* Br loss from MoO<sub>2</sub>Br<sub>2</sub>* to give MoO<sub>2</sub>Br* and Br* on the Si-terminated (112) facet of tetragonal-phase MoSi<sub>2</sub> already carrying 19.4 Mo adatoms per nm², surface cell area 1.24 nm²: optB88-vdW//rev-vdW-DF2 (remark: the same calculation in rev-vdW-DF2 missed its lab check on clean surfaces' barriers; the surface itself rearranges; the layer rearranges into a lower form than its reference; only an estimate, as no saddle converged; the clean surface's value is doubtful) transition-state energy relative to that on the clean surface, both referenced to the gas phase -4.43 eV
* titanium silicide TiSi<sub>2</sub> (space group Cmcm, no. 63), C49 phase (a < c < b setting), shear on the (010) plane in the [100] direction, remaining stress components relaxed to zero: DFT (r2SCAN) length of the most stretched Ti–Si bond at 17.5% shear strain 2.957 Å
* Ta (space group Im-3m, no. 229), bound vacancy–sulfur pair, equilibrated vacancies, P_H<sub>2</sub>S = P_H<sub>2</sub> = 1 bar, provided no compound phase forms: r²SCAN+rVV10 on rescaled r²SCAN geometries (remark: not checked against measurements) log10 of the sulfur solubility (atoms per host atom) at 100 °C -2.6, log10 of the sulfur solubility (atoms per host atom) at 400 °C -2.0
* SiH<sub>3</sub>SiH<sub>2</sub>* → SiH<sub>3</sub>* + SiH<sub>2</sub>* on Si/Ti-terminated Ti<sub>5</sub>Si<sub>3</sub>(0001): rev-vdW-DF2 (remark: the program warned about an electronic state; an earlier saddle may be higher) TS bond distance of the cleaving Si–Si bond 4.28 Å, rigid-slab imaginary frequency at the first-order saddle point, given as a positive number 66 cm^-1, Bader charge on the adsorbate in the transition state (net) -0.95 e, ΔE<sub>ZPE</sub>‡ for the forward reaction -0.06 eV
* molybdenum carbide MoC (space group P-6m2, no. 187), Zn dopant on a C site, element-rich limits at μ<sub>i</sub> = μ<sub>i</sub>(pure element) or where a vacancy formation energy reaches zero, other compounds neglected: RPBE on r²SCAN geometries (remark: not checked against measurements) Zn impurity formation energy in the Mo-rich limit, referenced to bulk Zn 5.30 eV, Zn impurity formation energy in the C-rich limit, referenced to bulk Zn 5.67 eV
* CuAu-I ordered In<sub>0.5</sub>Ga<sub>0.5</sub>As, complex formed by a C dopant on an As site and a C dopant on an As site, ordered alloy, lowest-energy configuration for each charge state: DFT (r2SCAN) (remark: not checked against measurements) V<sub>rel</sub> (q = +2, E<sub>F</sub> = VBM) -6.4 Å^3, Ω<sub>rel</sub> for q = +2 with E<sub>F</sub> at the conduction-band minimum 24.4 Å^3, linear strain dependence of the formation energy under in-plane biaxial tension on (001), defect charge +2, Fermi level pinned at the valence band edge -48 meV/%, min ∂E<sub>form</sub>/∂ε for uniaxial stress along tetragonal [100], tension positive, minimum taken over orientations, charge state q = +2, ε<sub>F</sub> = VBM -46 meV/%, max. dE_f/dε over orientations (uniaxial stress ∥ [100], tetragonal cell, tensile ε > 0, q = +2, E<sub>F</sub> = E<sub>VBM</sub>) -1 meV/%
* OH-terminated amorphous SiO<sub>2</sub> (4.1 OH nm⁻²), band of the Si-O stretch of OH bonded to Si (mixed with the bend of OH bonded to Si; motion of the slab's own bonds; the highest in wavenumber of 3 such; one mode per cell) at the reacting site before the step O-H* + O-SiMe2(NMe2)* → (O)2SiMe2* + HNMe2 (earlier: SiMe2(NMe2)2 binds at O-H and loses NMe2 as HNMe2), cell area 1.5 nm²: rev-vdW-DF2 (remark: such values missed their lab check in r2SCAN+rVV10; one small patch, and a learned potential made the glass) ω<sub>harm</sub> 1036 cm^-1
* amorphous In-Ga-Zn oxide (In:Ga:Zn = 2:3:1), Ga atom (bonded to 5 O; 3.62 Å from the defect) at an O vacancy holding one H (charge -1; as H on metal; the missing O was bonded to 1 In, 2 Ga and 1 Zn; nearest metals In at 1.6 Å, Ga at 2.0 Å, Ga at 2.1 Å, Zn at 2.7 Å and Ga at 3.5 Å): DFT (r2SCAN) (remark: such values missed their lab check; a learned potential made the glass; it may ionize in a larger cell; metals trap two of the electrons, and in HSE06 such forms are almost never as stable as charge +1) C_Q(⁷¹Ga) 9.6 MHz, η<sub>Q</sub> 0.17
* reaction Ru(acac)2(CO)2* → Ru(CH3C(O)CHC(CH2)O)(acac)(CO)2* + H* on Ru(10-15), acac: acetylacetonate: harmonic transition-state theory on RPBE//rev-vdW-DF2 (remark: the barrier may be far too high, as the path may not begin at the reactant's lowest pose) decadic logarithm of the forward rate coefficient in s⁻¹ at 200 °C 2.2, decadic logarithm of the forward rate coefficient in s⁻¹ at 300 °C 3.9, decadic logarithm of the forward rate coefficient in s⁻¹ at 400 °C 5.2
* wurtzite AlN (space group P6<sub>3</sub>mc, no. 186), Sr dopant on an Al site, charge 0, spin 1/2, about Cs symmetry, nucleus: Al with 4 N at 1.87 to 1.90 Å, 3.19 Å from the atom with the most spin: hybrid DFT (HSE06) quadrupole coupling constant C<sub>Q</sub>(²⁷Al) 2.17 MHz, quadrupolar asymmetry parameter η<sub>Q</sub> 0.71, N↑ − N↓ in the atom's Voronoi cell -0.001 electrons
* diamond (C), substitutional Cr dopant, charge -1, spin 1/2, about D2d symmetry, nucleus: C with 4 C at 1.53 to 1.55 Å, 3.91 Å from the atom with the most spin, mean of 4 alike: hybrid DFT (HSE06) A<sub>iso</sub>(¹³C) 1.02 MHz, anisotropic ¹³C HFC A<sub>aniso</sub> (A∥ = A<sub>iso</sub> + 2A_aniso) 0.41 MHz, N↑ − N↓ in the atom's Voronoi cell 0.001 electrons
* zinc blende GaN co-doped with 8.33% Mg and 8.33% Sn on the cation sites, zero external stress, random alloy modelled by one Ga<sub>40</sub>Mg<sub>4</sub>Sn<sub>4</sub>N<sub>48</sub> SQS: HSE06 on r²SCAN+rVV10 geometries (remark: not checked against measurements) relative energy with respect to the wurtzite phase 10.3 meV per formula unit
* monoclinic HfO<sub>2</sub> (space group P2<sub>1</sub>/c, no. 14), complex formed by a Sc dopant on a Hf site and a Ti dopant on a Hf site, charge -1, atom: Sc with 7 O at 2.06 to 2.31 Å, part of the defect: r²SCAN ΔSCF (remark: such values missed their lab check, which had only other elements) Sc 2p core-level shift with respect to Sc_Hf in the -1 charge state 0.10 eV, initial-state contribution to the Sc 2p core-level shift relative to substitutional Sc on the Hf site in charge state -1 0.18 eV, final-state relaxation contribution to the Sc 2p BE shift (reference: Sc on the Hf sublattice at charge -1) -0.08 eV
* clean 2×1-reconstructed Ge(001) surface, band of the antisymmetric As-H stretch of AsH2 bonded to Ge (one mode per cell) at the reacting site after the step AsH3(g) → AsH2* + H* (at the two atoms of one dimer (bare Ge and bare Ge)), cell area 2.6 nm²: rev-vdW-DF2 (remark: the product may have lower forms) ω<sub>harm</sub> 2053 cm^-1
* amorphous InGaZnO4 (cooled at 3 K/ps), Ga atom (bonded to 4 O; 2.32 Å from the defect) at an O vacancy holding two H (charge 0; as two H on metals; the missing O was bonded to 2 In and 2 Zn; nearest metals In at 2.0 Å, Zn at 2.0 Å, Zn at 2.2 Å, In at 2.7 Å and Ga at 3.3 Å): LAK on r²SCAN geometries (remark: such values missed their lab check; a learned potential made the glass) C_Q(⁷¹Ga) -13.9 MHz
* reaction Ni(CH2CHCH2)(Cp)* → Ni(CH2CHCH2)* + (Cp)* on Ni/Si-terminated NiSi(111) precovered with 7.8 Ni per nm², surface cell area 1.16 nm²: optB88-vdW//rev-vdW-DF2 (remark: the same calculation in rev-vdW-DF2 missed its lab check on clean surfaces' barriers; an adsorbed state may be short-lived; only an estimate, as no saddle converged) forward barrier E<sub>a</sub>,fwd, referenced to the adsorbed reactant 0.09 eV